| compound | symmetry | case | method | remark | result |
|---|---|---|---|---|---|
| Cl on O's site in amorphous In-Ga oxide (In:Ga = 1:1) | - | at an O site originally bonded to Ga at 2.02 Å, In at 2.09 Å, In at 2.17 Å, In at 2.33 Å, Fermi level at the conduction band minimum, against ½Cl2 and ½O2 | r2SCAN | a learned potential made the glass; not checked against measurements; one site in one model; the ion has left its site, so it's more like an interstitial near a neutral vacancy | formation energy (charge -1) 2.89 eV |
| substitutional N at the O site in an amorphous SiO2 stack between TiN(001) electrodes with 1.7 extra O/nm² | - | 9.7 Å from the electrode's outer plane at interface 1, in the amorphous SiO2, at a site bonded to 2 Si, 8.6×10¹³ per cm² | HSE06 | one site in one model; a lone defect's would differ; not checked against measurements | formation energy at the electrode's Fermi level (against N2 molecules and O2 molecules) 4.66 eV |
| low-density a-InGaZnO4 (ρ = 5.24 g/cm³) | - | O atom (bonded to 1 In, 1 Ga and 1 Zn; 3.90 Å from the defect) at interstitial H (charge -1; as a hydroxyl; nearest metals Zn at 2.4 Å, Ga at 2.6 Å, In at 2.6 Å, In at 2.7 Å and Ga at 2.9 Å) | r2SCAN | not checked against measurements; a learned potential made the glass; metals trap two of the electrons, and in HSE06 such forms are almost never as stable as charge +1; without the cell's charged background, about 0.2 eV higher per unit of positive charge; with the core hole its sign may differ | initial-state O 1s binding-energy shift (relative to its element's mean in the defect-free film) -0.14 eV; initial-state O 1s binding-energy shift (relative to the same atom without the defect) 0.22 eV |
| Si(001)-2×1 surface without adsorbates | - | band of the Si-H stretch of SiH bonded to three Si (one mode per cell) at the reacting site after the step GeH4(g) → GeH3* + H* (at the two atoms of one dimer (bare Si and bare Si)), 2.4 nm² cell | PBEsol | the product may have lower forms | mean length of the stretching bonds 1.508 Å |
| amorphous In-Ga-Zn oxide (In:Ga:Zn = 1:2:1) | - | Zn atom (bonded to 4 O; 3.93 Å from the defect) at interstitial H (charge -1; as a hydroxyl; nearest metals Ga at 2.5 Å, Ga at 2.6 Å, Ga at 2.6 Å, Ga at 2.6 Å and In at 2.6 Å) | HSE06 on r²SCAN geometries | such values missed their lab check; a learned potential made the glass; metals trap two of the electrons, and in HSE06 such forms are almost never as stable as charge +1 | quadrupole coupling C_Q of ⁶⁷Zn -23.0 MHz |
| an O vacancy near the interface of amorphous SiO2 on amorphous InGaZnO4 | - | 2.2 Å into the amorphous InGaZnO4 from interface 2, total charge +1, reaction: H in the O vacancy → the vacancy + H on a nearby anion | r²SCAN + harmonic transition-state theory | one path at one site in one model; only H's modes are counted; no tunnelling; not checked against measurements | kinetic isotope effect on the forward rate, hydrogen over deuterium (at 125 °C) 1.8; kinetic isotope effect on the forward rate, hydrogen over deuterium (at 400 °C) 1.6 |
| gas-phase dissociative ionization e⁻ + Mo(NtBu)2(OH) → Mo(NtBu)(OH)⁺ + NtBu + 2 e⁻ | - | - | B2GP-PLYP-D3(BJ)//ωB97X-D3(BJ) | not checked against measurements; spin-contaminated | thermochemical threshold energy at 0 K 11.85 eV |
| 4H-silicon carbide | - | oxygen interstitial complexed with the nitrogen interstitial, 4H polytype, charge -1, Cs symmetry, atom: the defect's N, with 1 C and 2 Si as neighbours | r2SCAN | - | on-site force constant (stiffest axis, with all other atoms held) 62.9 eV/Å²; on-site force constant (middle axis, with all other atoms held) 35.0 eV/Å²; on-site force constant (softest axis, with all other atoms held) 5.68 eV/Å² |
| unmodified Cu2O (111) surface | - | ordered monolayer of the thiol C4H10S (R-SH → RS* + H*, R = butyl, H* on a surface anion), 3.23 molecules per nm², 1 per cell | r²SCAN+rVV10 on rev-vdW-DF2 geometries | this kind of calculation missed its lab check; such changes were mostly too negative; a non-stoichiometric surface may be more stable; includes a rearrangement of the surface | change in work function on coating (the step in the vacuum level, with no band bending) -1.33 eV |
| uncovered Ru(0001) compared with a SiOCH surrogate, methylated amorphous SiO2 carrying 2.8 Si-bound CH3 and 1.4 OH per nm² | - | initial uptake of bis(ethylcyclopentadienyl)ruthenium after the inhibitor bis(dimethylamino)dimethylsilane (100 Pa; a full layer wherever it stays), precursor at 10 Pa | transition-state theory on r²SCAN+rVV10 (no better than guessing on published processes) | this method missed its lab check on sticking probabilities; first steps on ideal surfaces, not a film's selectivity; one patch of a glass that a learned potential made; the slab may have a lower form; this approach missed its lab check on selectivity; uptake on Ru(0001) is rough; uptake on SiOCH may be too high | log10 of the uptake rate on Ru(0001) over that on SiOCH (150 °C) 23.3; log10 of the uptake rate on Ru(0001) over that on SiOCH (250 °C) 17.7; log10 of the uptake rate on Ru(0001) over that on SiOCH (350 °C) 14.1 |
| HCN(ads) → CH(ads) + N(ads) on TiSi(210) (Si termination, b < c < a setting) | - | - | r²SCAN+rVV10//rev-vdW-DF2 | the same calculation in rev-vdW-DF2 missed its lab check | activation barrier from the adsorbed reactant 0.95 eV; energy of the transition state relative to the gas-phase reactant -0.97 eV |
| dinickel boride | #140 | - | RPBE//rev-vdW-DF2 | not checked against measurements | harmonic free energy of formation at 200 °C -0.295 eV/atom; harmonic free energy of formation at 300 °C -0.297 eV/atom; harmonic free energy of formation at 400 °C -0.300 eV/atom |
| clean GaAs(110) | - | reaction Al (adatom) + Ga (top layer) → Al (top layer) + Ga (adatom) (an adatom's exchange into the top layer), 1.35 nm² cell | rev-vdW-DF2//r²SCAN+rVV10 | not checked against measurements | reaction energy -0.59 eV |
| gaseous CFClBr2 | - | name: dibromochlorofluoromethane | binary-encounter-Bethe (BEB) theory on Hartree-Fock orbitals with an ωB97M-V threshold | not checked against measurements | peak total electron-impact ionization cross section 12.6 Å²; electron energy at the peak of the ionization cross section 74 eV |
| bare monoclinic ZrO2(-111) | - | C atom (in C3H9Si; bonded to 3 H and Si; one of 3 alike) of reacted SiMe3(NHSiMe3) (split into C3H9Si (on O) and C3H10NSi (on Zr)), coverage 0.75 per nm² | HSE06 ΔSCF on r²SCAN+rVV10 geometries | not checked against measurements; other products may be lower | core-level C 1s binding-energy shift (relative to C bonded to 3 H and Si in gaseous SiMe3(NHSiMe3)) -0.24 eV |
| gaseous HfF3(OH)⁻ | - | doublet, anion of: trifluoro(hydroxo)hafnium | ωB97X-D3(BJ) | - | Hirshfeld charge on the Hf atom 0.41 e; least positive Hirshfeld charge on one F atom -0.38 e; most positive Hirshfeld charge on one F atom -0.35 e; Hirshfeld charge on the hydroxo ligand -0.32 e; Hirshfeld spin population on the Hf atom 0.92; Hirshfeld spin population on each F atom 0.02 |
| a regular Si-N bond near the interface of Si3N4 on Si(001) | - | 0.5 Å into the Si from interface 1, total charge 0, reaction: Si-N + H2O → Si-OH + H-N | HISS + transition-state theory with a kT/h prefactor | one path at one site in one model; not checked against measurements | log10 of the zero-point-corrected reverse rate per second (at 125 °C) 2.0; log10 of the zero-point-corrected reverse rate per second (at 400 °C) 6.7 |
| monoclinic HfO2 | P21/c | Mg on Hf's site, charge 0, C1 symmetry, atom: the defect's Mg, with 7 O as neighbours | r2SCAN | - | on-site force constant (stiffest axis, with all other atoms held) 13.1 eV/Å²; on-site force constant (middle axis, with all other atoms held) 6.85 eV/Å²; on-site force constant (softest axis, with all other atoms held) 6.43 eV/Å² |
| MFM capacitor of tetragonal (P4mm) KNbO3 (001) with its TiN(001) top and bottom electrodes shorted | - | 17 cation planes thick, ending in KO, rock-salt TiN strained to fit the film, abrupt single-domain model, polarity named as it started | PBEsol on r²SCAN+rVV10 geometries | the same calculation in HSE06 missed its lab check; the electrode is strained by up to 6.0%; the film lost most of its polarization as it relaxed; carriers spilled into the film in r2SCAN+rVV10, so barriers and fields reflect a pinned band edge, not the interface; rough, as the potential in the film isn't linear | electron barrier (interface that the polarization points away from) -0.51 eV; electron barrier (interface that the polarization points toward) -0.50 eV; hole barrier (interface that the polarization points away from) 2.03 eV; hole barrier (interface that the polarization points toward) 2.01 eV |
| gas-phase reaction Ta(NtBu)(NEtMe)3 + SiH4 → Ta(NtBu)H(NEtMe)2 + SiH3(NEtMe) | - | - | transition-state theory on ωB97M(2)//PBE0-D3(BJ) | not checked against measurements; the saddle lies below the separated products | log10 of the rate per molecule in s⁻¹ under 100 Pa of the co-reactant (200 °C) -3.5; log10 of the rate per molecule in s⁻¹ under 100 Pa of the co-reactant (300 °C) -2.7; log10 of the rate per molecule in s⁻¹ under 100 Pa of the co-reactant (400 °C) -2.1 |
| the aqueous cleavage of the Ti-O bond of Ti(OH)3-OSi(OH)3 (a cluster model of a silicate of Ti) by HF2⁻ | - | 3 further explicit waters, etchant at 1 mol/L, a path on which the metal first binds the new group | ωB97M-V/SMD//B3LYP-D4 | this method missed its lab check; includes the metal's uptake of water; the metal may hold too few waters; forms with a further bridge, which can be much lower, were left out | Gibbs energy of the third intermediate relative to the separated reactants (with the bond whole and a new group other than water on the metal, 25 °C) -37.0 kJ/mol; Gibbs energy of the fourth transition state relative to the separated reactants (Ti-O breaks, 25 °C) -28.8 kJ/mol; Gibbs energy of the product complex relative to the separated reactants (25 °C) -39.1 kJ/mol |
| α-phase Al2O3(0001) surface after hydroxylation, with an areal density of bridging OH of 15.3 nm⁻² | - | reaction (O)2AlCl* + H2O → (O)2Al(OH)* + HCl (co-reactant's ligand exchange; following O-H* + AlCl3 → O-AlCl2* + HCl and then O-H* + O-AlCl2* → (O)2AlCl* + HCl; the grafted Al is bonded to two O and one OH of the surface), 1.37 nm² cell | r²SCAN+rVV10 | - | zero-point correction to the adsorption energy before reaction 0.10 eV; zero-point correction to the reaction energy (from the separated reactants to the separated products) -0.07 eV |
| ditantalum nitride | #164 | random substitution of tantalum by molybdenum, 12.1 per 100 lattice sites, or 18% of the Ta sites, atoms at rest, averaged over directions | PBEsol + Kubo-Greenwood | not checked against measurements; a cell changed shape, which a film might not allow | residual resistivity 42.6 μΩ cm; residual resistivity per defect concentration 3.5 μΩ cm per % of sites |
| Si dangling-bond centre with three Si neighbours near the interface of SiO2 and Si0.75Ge0.25(001) strained to Si | - | 0.8 Å into the Si0.75Ge0.25 from interface 2, total charge 0, reaction: Si• + HCl → Si-Cl + H | r²SCAN + transition-state theory with a kT/h prefactor | one path at one site in one model; the released atom ends up bonded, not free; not checked against measurements | log10 of the zero-point-corrected forward rate per second (at 125 °C) 10.0; log10 of the zero-point-corrected forward rate per second (at 400 °C) 11.4; log10 of the zero-point-corrected reverse rate per second (at 125 °C) -1.2; log10 of the zero-point-corrected reverse rate per second (at 400 °C) 4.8 |